DFT results

| compound | system | method | result |
|---|---|---|---|
| Ag in place of one W atom 4.6 Å below the W(100) surface | - | rev-vdW-DF2 | height h of Ag above the top atoms of the bare surface -4.66 Å; off-site displacement of Ag 0.02 Å; closest silver–tungsten contact distance 2.77 Å; Ag Bader charge -0.51 e; Δr_max (host atoms) 0.05 Å |
| Ag in place of one Ni atom 0.7 Å below the Si-terminated NiSi2(111) surface | Ag relaxes off the site | rev-vdW-DF2 | height h of Ag above the top atoms of the bare surface 1.25 Å; off-site displacement of Ag 1.97 Å; closest silver–silicon contact distance 2.54 Å; Ag Bader charge -0.10 e; Δr_max (host atoms) 0.13 Å |
| δ-Ni2Si(100) slab in which one Si atom 3.5 Å below the Ni-terminated surface is replaced by Ag | indices refer to a cell with b < a < c | rev-vdW-DF2 | height h of Ag above the top atoms of the bare surface -3.64 Å; off-site displacement of Ag 0.12 Å; closest silver–nickel contact distance 2.44 Å; closest silver–silicon contact distance 2.94 Å; Ag Bader charge -0.18 e; Δr_max (host atoms) 0.20 Å |
| substitutional Ag impurity at a lattice site 1.2 Å beneath the (110) surface of Rh | - | rev-vdW-DF2 | height h of Ag above the top atoms of the bare surface -1.10 Å; off-site displacement of Ag 0.10 Å; closest silver–rhodium contact distance 2.68 Å; Ag Bader charge 0.03 e; Δr_max (host atoms) 0.11 Å |
| Ag in place of one Si atom in the top plane of the Ni/Si-terminated NiSi(111) surface | axes b < a < c | rev-vdW-DF2 | height h of Ag above the top atoms of the bare surface 0.39 Å; off-site displacement of Ag 0.51 Å; closest silver–nickel contact distance 2.59 Å; closest silver–silicon contact distance 2.80 Å; Ag Bader charge 0.02 e; Δr_max (host atoms) 0.20 Å |